Calculations on NH2NH bound to the (001) face of β-Mo2N terminated by both molybdenum and nitrogen with rev-vdW-DF2 (remark: this method missed its lab check) yield a formation energy w.r.t. NH3(g) + H2(g) of -0.10 eV.

With HSE, we obtain for N_O in amorphous In-Ga-Zn-O (In:Ga:Zn = 3:2:1) (O position with first-shell In at 2.08, 2.13, 2.27 Å in the undefected host, E_F at the CB minimum, (1/2)N2 and (1/2)O2 as energy references) (remark: a learned potential made the glass; not checked against measurements, and a related check on crystals missed; one site in one model) an E_f (q = +1) of 5.09 eV and an E_f (q = -1) of 3.59 eV.

With r²SCAN, we obtain for the F_O defect in amorphous InGaZnO4 with a low mass density of 4.75 g cm⁻³ (O site with initial bond lengths O–Zn 1.95, 2.00, 2.05 Å and O–In 2.06 Å, Fermi level at the CBM, chemical potentials from ½F2 and ½O2) (remark: a learned potential made the glass; not checked against measurements; one site in one model; in a larger cell the conduction band may take its electrons) an E_f (q = -1) of 0.93 eV.

Calculations on O interstitial in an amorphous In-Zn mixed oxide (In:Zn = 1:3 by moles of metal) (at a site where it rests at charge 0 as a peroxide ion, with O bonded to Zn at 1.94 Å, Zn at 2.08 Å, Zn at 2.15 Å, and O bonded to Zn at 1.99 Å, Zn at 2.14 Å, Zn at 2.29 Å, Fermi level at the conduction band minimum, against ½O2) with HISS (remark: a learned potential made the glass; not checked against measurements, and a related check on crystals missed; one site in one model) yield an E_f (q = 0) of 0.68 eV.

Calculations on Ti(cyclo[CCHCHCHCHCH]) adsorbed on Si/Ti-terminated Ti5Si3(0001) with r2SCAN+rVV10//rev-vdW-DF2 (remark: the same calculation in rev-vdW-DF2 missed its lab check; run without spin, with rev-vdW-DF2's change with spin added; the program warned about an electronic state) yield an energy of formation from Ti(s), CH4(g) and H2(g) of 5.47 eV.

With HISS, we obtain for chlorine incorporated in place of oxygen in the amorphous Ga2O3 network (averaged across sites, E_F at the CBM, relative to half the Cl2 and half the O2 energies) (remark: a learned potential made the glass; not checked against measurements) an E_f (q = +1) of 4.17 eV and an E_f (q = -1) of 3.34 eV.

Calculations on SiBrCl2 adsorbed on Si-terminated tetragonal MoSi2(112) with RPBE//rev-vdW-DF2 (remark: the same calculation in rev-vdW-DF2 missed its lab check) yield a formation energy with HCl(g), SiH4(g), HBr(g) and H2(g) as reference species of -2.61 eV.

Calculations on NH2NH(ads) on PhEt/Mo(110) (PhEt coverage 1.7 nm⁻²) (1.75 nm² cell, PhEt: ethylbenzene) with rev-vdW-DF2 (remark: this method missed its lab check on clean surfaces; the search may have missed a lower arrangement of the layer) yield a formation energy w.r.t. NH3(g) + H2(g) of -0.14 eV.

Calculations on F at an interstitial site in amorphous In-Ga-Zn oxide (In:Ga:Zn = 1:1:2 at. ratio) (fluoride when the charge is -1, F bridging Ga, In and In at 1.95, 2.38 and 2.39 Å respectively, Fermi level at the CB minimum, chemical potential set by ½F2) with r²SCAN (remark: a learned potential made the glass; not checked against measurements; one site in one model) yield an E_f (q = -1) of -3.15 eV.

Calculations on cyclo-[C(CH2CH3)(SiCl)CHCHCHCH] on Si-terminated CoSi2(111) with rev-vdW-DF2 (remark: this method missed its lab check) yield a formation energy with CH4(g), SiH4(g), HCl(g) and H2(g) as reference species of 5.05 eV.

With optB88-vdW//rev-vdW-DF2, we obtain for CH3N(CH2)CH2CHN(CH3)CH3 adsorbed on the Co/Si-terminated CoSi(100) surface (remark: the same calculation in rev-vdW-DF2 missed its lab check) a ΔE_f (vs. CH4(g), NH3(g), H2(g)) of 4.51 eV.

With HISS, we obtain for an O vacancy near the interface of amorphous Al2O3 on amorphous InGa3Zn2O8 (1.2 Å into the amorphous Al2O3 from interface 2, at a site bonded to 3 Al, Fermi level at the VBM of amorphous InGa3Zn2O8, against O2 molecules) (remark: one site in one model; a nearby site is lower; a lower state of another sort isn't counted; not converged with the cell's size; a lower structure may be missing; not checked against measurements) an E_f (q = +2) of -3.09 eV.